Task: estimate the PBEsol ΔSCF on HSE06 geometries result for the mean line of the regular O atoms inside the amorphous Al2O3 in a stack of a-Al2O3-coated a-In3GaZn2O8 (remark: one small model of the interface; includes this model's interface dipole).
Answer: ΔE_B(O 1s) referenced to the average line position inside the a-In3GaZn2O8 layer 0.92 eV